[r²SCAN with the coupling to phonons] orthorhombic titanium boride (Ti3B4) (Immm): r2SCAN Sommerfeld coefficient = 5.97 mJ/(mol K²)
[r²SCAN with the coupling to phonons] orthorhombic Sr-Pt-Bi compound SrPtBi (Pnma): r2SCAN Sommerfeld coefficient = 5.26 mJ/(mol K²)
[r²SCAN with the coupling to phonons] cubic titanium copper germanide (Ti6CuGe) (Pm-3): r2SCAN Sommerfeld coefficient = 10.22 mJ/(mol K²)
[r²SCAN with the coupling to phonons] monoclinic erbium niobium carbide (ErNb4C5) (C2/m): r2SCAN Sommerfeld coefficient = 15.38 mJ/(mol K²)
[r²SCAN with the coupling to phonons] hexagonal rhenium technetium carbide (ReTc2C) (P-6m2): r2SCAN Sommerfeld coefficient = 6.96 mJ/(mol K²)
[r²SCAN with the coupling to phonons] rhombohedral zirconium titanium nitride (ZrTiN2) (R-3m): r2SCAN Sommerfeld coefficient = 6.63 mJ/(mol K²)
[r²SCAN with the coupling to phonons] tetragonal titanium technetium boride (Ti2TcB2) (P4/mbm): r2SCAN Sommerfeld coefficient = 3.05 mJ/(mol K²)
[r²SCAN with the coupling to phonons] cubic Sr-La-Rh compound SrLaRh4 (F-43m): r2SCAN Sommerfeld coefficient = 13.88 mJ/(mol K²)
[r²SCAN with the coupling to phonons] tetragonal Au-Tl compound AuTl2 (I4/mcm): r2SCAN Sommerfeld coefficient = 4.71 mJ/(mol K²)
[r²SCAN with the coupling to phonons] cubic Li-Mg-Pb compound Li3MgPb4 (Im-3m): r2SCAN Sommerfeld coefficient = 12.05 mJ/(mol K²)
[r²SCAN with the coupling to phonons] orthorhombic K-Pt-Tl compound KPtTl (Pnma): r2SCAN Sommerfeld coefficient = 2.60 mJ/(mol K²)
[r²SCAN with the coupling to phonons] ScZrMo2C4 (P-3m1): r2SCAN Sommerfeld coefficient = 13.59 mJ/(mol K²)
[r²SCAN with the coupling to phonons] orthorhombic Nb-W compound Nb2W (Cmme): r2SCAN Sommerfeld coefficient = 14.43 mJ/(mol K²)
[r²SCAN with the coupling to phonons] tetragonal La-Ag-Bi compound LaAgBi2 (P4/nmm): r2SCAN Sommerfeld coefficient = 5.73 mJ/(mol K²)
[r²SCAN with the coupling to phonons] cubic Laves phase CaRh2: r2SCAN Sommerfeld coefficient = 23.56 mJ/(mol K²)
[r²SCAN with the coupling to phonons] B2 TiOs: r2SCAN Sommerfeld coefficient = 0.84 mJ/(mol K²)
[r²SCAN with the coupling to phonons] Sr6Hg4Si (P4/mmm): r2SCAN Sommerfeld coefficient = 20.23 mJ/(mol K²)
[r²SCAN with the coupling to phonons] cubic calcium magnesium rhodium hydride (CaMgRhH6) (F-43m): r2SCAN Sommerfeld coefficient = 10.55 mJ/(mol K²)
[r²SCAN with the coupling to phonons] D023 TiAl3 (I4/mmm): r2SCAN Sommerfeld coefficient = 3.42 mJ/(mol K²)
[r²SCAN with the coupling to phonons] LaPdSn3 (I4mm): r2SCAN Sommerfeld coefficient = 3.78 mJ/(mol K²)
[r²SCAN with the coupling to phonons] tetragonal Rb-Pt-Tl compound RbPtTl (P4/nmm): r2SCAN Sommerfeld coefficient = 2.91 mJ/(mol K²)
[r²SCAN with the coupling to phonons] tetragonal protactinium platinum silicide (PaPt5Si) (P4/mmm): r2SCAN Sommerfeld coefficient = 13.93 mJ/(mol K²)
[r²SCAN with the coupling to phonons] orthorhombic Sc4CS2 (Cmmm): r2SCAN Sommerfeld coefficient = 9.09 mJ/(mol K²)
[r²SCAN with the coupling to phonons] Ba2Sr2Sn3Si (Imm2): r2SCAN Sommerfeld coefficient = 6.58 mJ/(mol K²)